DFT results

r²SCAN predicts that Li2SiF6 (P321) (at 300 K) has a wavenumber below which modes carry 50% of the heat in a polycrystal with 100 nm grains of 73 cm-1 and a wavenumber below which modes carry 90% of the heat in a polycrystal with 100 nm grains of 130 cm-1.
r2SCAN+U predicts that MnO₆Si₂Zn (C2/c, #15) has a volume per atom of 12 Å³/atom.
r²SCAN predicts that defect chalcopyrite Al₂HgSe₄ (300 K) has a wavenumber below which modes carry 50% of the heat in a polycrystal with 100 nm grains of 35 cm-1 and a wavenumber below which modes carry 90% of the heat in a polycrystal with 100 nm grains of 105 cm-1.
HSE06 predicts that MgIn2GeO6 (R3) has an electronic part of the relative permittivity (εel) of 3.80, a refractive index of 1.95, a linear birefringence of 0.054, an electronic zero-frequency reflectivity R(0) of 0.103 and an electronic polarisability of 12.7 Å³ per formula unit.
r²SCAN gives CuHfNiSi₂ (I-4m2, #119) a ρ (I ∥ a) at room temperature of 12 micro-ohm cm and an electrical resistivity along the c axis at room temperature of 12 micro-ohm cm.
r2SCAN+rVV10 predicts that AgCuIn₂Se₄ (I-4, #82) (300 K) has a κ_lat of 1.7 W/(m·K), a kL (no isotope scattering) of 1.7 W/(m·K), a phonon thermal conductivity κph in grains of size 100 nm of 1.1 W/(m·K), a lattice thermal diffusivity (D_lat) of 1.1 mm²/s, a constant-volume volumetric heat capacity ρc_v of 1.54 MJ/(m³ K) and a specific-heat-weighted anharmonic phonon linewidth in percent of frequency of 4.4.
r²SCAN predicts that HfP₂S₆ (P4₂/m, #84) has a mean on-site force constant Φii of Hf of 171 N/m, a mean on-site force constant Φii of P of 386 N/m and a mean on-site force constant Φii of S of 163 N/m.
HSE06 with spin–orbit coupling predicts that n-type carriers in C₄H₁₀CaN₂O₁₀ (C2/c, #15) (remark: The electrons are so heavy that they may hop rather than move in bands, which the calculation assumes) has a thermoelectric power (TEP) at 600 K with doping of 1e+18 per cubic centimetre of -748 μV K⁻¹, a thermoelectric power (TEP) at 600 K with doping of 1e+19 per cubic centimetre of -550 μV K⁻¹, a thermoelectric power (TEP) at 600 K with doping of 1e+20 per cubic centimetre of -351 μV K⁻¹ and a thermoelectric power (TEP) at 600 K with doping of 1e+21 per cubic centimetre of -153 μV K⁻¹.